PdAg2Au4 (Cmmm) / r2SCAN meta-GGA / reflectance (450 nm) 53 % / reflectance (550 nm) 65 % / reflectance (633 nm) 70 % / reflectance (650 nm) 71 %
CoSnSe3 (#11) / r²SCAN+rVV10 / resistivity times mean free path along worst axis 125 ×10⁻¹⁶ Ω m²
Mn2Pd8As (Immm) / r2SCAN meta-GGA / net moment 0.00 μB per atom
Tm2O2(CN2) (#164) / r2SCAN meta-GGA / mean electron mass 0.69 electron masses